Calculated properties

Formula	Space group	Method	E_form [eV atom⁻¹]
C17H14ClNO2	#2	r2SCAN+rVV10	-0.1